## Ga2As2Te5 (P-3m1)
rev-vdW-DF2 results
magnetic moment: 0.0 μ_B/atom

## Sn₂TeI₂ (R3̄m, rhombohedral)
r²SCAN+rVV10 results
magnetic moment: 0.0 μ_B/atom

## TaWGe (Ima2)
r2SCAN meta-GGA results
magnetic moment: 0.0 μ_B/atom

## HgTa₂O₆ (Pbcn, orthorhombic)
r2SCAN meta-GGA results
magnetic moment: 0.0 μ_B/atom

## Na9RhSi6O18 (R3)
r²SCAN+rVV10 results
magnetic moment: 0.0 μ_B/atom

## ScNb₃O₆ (P6₃22, hexagonal)
r2SCAN meta-GGA results
magnetic moment: 0.0 μ_B/atom

## Bi₂Te₃·4H₂O (Cm, monoclinic)
optB86b-vdW results
magnetic moment: 0.0 μ_B/atom

## GeBr₄ (tetrabromogermane) (P2₁/c, monoclinic)
r²SCAN+rVV10 results
magnetic moment: 0.0 μ_B/atom

## Ba₅SrO₆ (Cmmm, orthorhombic)
HSE06 hybrid DFT results
magnetic moment: 0.0 μ_B/atom

## HgAl₂O₄ (Fd3̄m, cubic)
r2SCAN meta-GGA results
magnetic moment: 0.0 μ_B/atom

## ZrBe2 (P63/mmc)
r2SCAN meta-GGA results
magnetic moment: 0.0 μ_B/atom

## BaAg (Cmcm, orthorhombic)
r²SCAN+rVV10 results
magnetic moment: 0.0 μ_B/atom

## Rb₂CuZnSiAs₃ (Pm, monoclinic)
r²SCAN+rVV10 results
magnetic moment: 0.0 μ_B/atom

## Ca2FeTaO6 (R3)
r²SCAN+U+rVV10 results
magnetic moment: 0.0 μ_B/atom

## Ta₄V₂C (Fd3̄m, cubic)
r2SCAN meta-GGA results
remark: the magnetic order is undecided
magnetic moment: 0.0 μ_B/atom

## NiBe2Al4 (Cmcm)
r2SCAN meta-GGA results
magnetic moment: 0.0 μ_B/atom

## ZrTiRu₂Rh₂Al₂ (R3m, rhombohedral)
HSE06 hybrid DFT results
magnetic moment: 0.0 μ_B/atom

## ZnGa3HfN5 (R3m)
r²SCAN+rVV10 results
magnetic moment: 0.0 μ_B/atom

## SnIF (Pmn21)
r2SCAN meta-GGA results
magnetic moment: 0.0 μ_B/atom

## In₁₄O₁₅ (Cm, monoclinic)
r²SCANh results
magnetic moment: 0.0 μ_B/atom

## Cu₂In₃Sn (P4/nmm, tetragonal)
r2SCAN meta-GGA results
magnetic moment: 0.0 μ_B/atom

## Sm₅YN₄ (P2/c, monoclinic)
r2SCAN meta-GGA results
remark: 4f moments left out; the magnetic order is undecided
magnetic moment: 0.0 μ_B/atom

## Nd₂LuGa₅O₁₂ (I4₁/acd, tetragonal)
r2SCAN meta-GGA results
remark: 4f moments left out
magnetic moment: 0.0 μ_B/atom

## CaTm₃HO₂F₆ (P2₁/m, monoclinic)
r2SCAN meta-GGA results
remark: 4f moments left out
magnetic moment: 0.0 μ_B/atom